Simulation summary

## Ru(cyclo[CCHCHCHCH]) adsorbed on Ru(0001) precovered with 3.9 O per nm², surface cell area 1.02 nm²
optB88-vdW//rev-vdW-DF2 results
remark: the same calculation in rev-vdW-DF2 missed its lab check on clean surfaces
formation energy (against Ru(s), CH4(g) and H2(g)): 6.43 eV
change in adsorption energy from the clean surface (positive if weaker): 0.97 eV

## the gas-phase dissociative ionization e⁻ + GeCl2I2 → GeCl2I + I⁺ + 2 e⁻
ωB97M-V//ωB97X-D3(BJ) results
remark: not checked against measurements
thermochemical threshold energy at 0 K: 12.65 eV

## stack of α-In2Se3-type Ga2Se3 (fourfold side down), α-In2Se3-type Ga2Se3 (fourfold side down) and α-In2Se3-type Ga2Se3 (fourfold side up) (bottom to top) in AbBcA BcCaB CbAaC stacking, registry given bottom first, anions in caps
DFT-LDA results
remark: not checked against measurements; rough, as the gap is nearly or fully closed
electrostatic potential step (vacuum above minus below): -851.1 mV
out-of-plane 2D polarization (positive upward): -7.536 pC/m

## Heusler SnPd2Y, after r2SCAN structural relaxation
HSE06 hybrid DFT results
remark: the lattice has imaginary phonons at 295 K in one or more functionals
mean Fermi velocity: 7.05 ×10⁵ m/s

## reaction CoCp(CO)* → Co(Cp)* + CO* on Al/Co-terminated CoAl(110)
rev-vdW-DF2 results
Co-C distance in the transition state (breaking bond): 2.48 Å
magnitude of the transition state's imaginary frequency (rigid slab): 126 cm-1
net Bader charge on the adsorbate in the transition state: -0.57 e
zero-point correction to the forward barrier: -0.01 eV

## amorphous Ga-Zn-O with Ga:Zn = 1:5, O atom (bonded to 1 Ga and 2 Zn; 3.43 Å from the defect) at interstitial H (charge -1; as a hydroxyl; nearest metals Zn at 2.2 Å, Ga at 2.3 Å, Zn at 2.5 Å, Zn at 2.6 Å and Zn at 2.7 Å)
r2SCAN meta-GGA results
remark: not checked against measurements; a learned potential made the glass; metals trap two of the electrons, and in HSE06 such forms are almost never as stable as charge +1; includes a lasting rearrangement of the glass; without the cell's charged background, about 0.2 eV higher per unit of positive charge; with the core hole its sign may differ
initial-state O 1s binding-energy shift (relative to its element's mean in the defect-free film): -0.35 eV
initial-state O 1s binding-energy shift (relative to the same atom without the defect): 0.14 eV

## hexagonal La2O3 (P-3m1), interstitial O, charge 0, on the O site with 6 La at 2.73 Å, atom: O with 1 O at 1.46 Å and 4 La at 2.45 to 3.14 Å, part of the defect
PBEsol ΔSCF on r²SCAN geometries results
remark: such values missed their lab check
core-level O 1s binding-energy shift (relative to the mean over O's sites in the perfect crystal): 2.63 eV

## interstitial N2 in amorphous Ga-Zn-O (Ga:Zn = 1:1), void-adjacent site where it sits as molecular N2 in charge state 0, neither N bonded to a metal, E_F at the CBM, relative to N2 gas
DD-PBE0 results
remark: a learned potential made the glass; not checked against measurements; without dispersion; one site in one model
formation energy (charge 0): 1.39 eV

## bare Mo(110) vs. amorphous Si3N4 (4.3 nm⁻² NH2, 4.3 nm⁻² NH), initial uptake of MoO2Cl2 after the inhibitor pivalic acid (100 Pa; a full layer wherever it stays), at 10 Pa precursor
transition-state theory on rev-vdW-DF2//r²SCAN+rVV10 (no better than guessing on published processes) results
remark: this method missed its lab check on sticking probabilities; first steps on ideal surfaces, not a film's selectivity; one patch of a glass that a learned potential made; the limits are for a further step that takes 1 s or no time; the slab has a lower form; this approach missed its lab check on selectivity; uptake on Si3N4 may be too low
lower limit of log10 of the uptake rate on Mo(110) over that on Si3N4 (250 °C): 18.6
upper limit of log10 of the uptake rate on Mo(110) over that on Si3N4 (250 °C): 36.5

## (101) surface of α-cristobalite SiO2 with 4.9 Q³ silanols per nm², reaction O-H* + SiMeCl3 → O-SiMeCl2* + HCl (first ligand exchange), 1.63 nm² supercell
r²SCAN+rVV10 results
zero-point correction to the activation barrier (from the adsorbed state): 0.03 eV
zero-point correction to the transition-state energy (relative to the separated reactants): 0.03 eV
zero-point correction to the adsorption energy before reaction: 0.01 eV
zero-point correction to the reaction energy (from the separated reactants to the separated products): -0.11 eV

## gas-phase dissociative ionization e⁻ + tBuOH → (CH3)2COH⁺ + CH3 + 2 e⁻, parent molecule: tert-butanol
PBE0-D3(BJ)//ωB97X-D3(BJ) results
thermochemical threshold energy at 0 K: 9.60 eV

## antipolar orthorhombic (Pbca) HfO2 with N on 3.12% of the anion sites and compensating vacancies on 1.56% of the O sites, stress-free, Hf32O61N2 cell
r²SCAN+rVV10 results
mean Bader charge of Hf: 2.71 e
mean Bader charge of O: -1.37 e
mean Bader charge of N: -1.73 e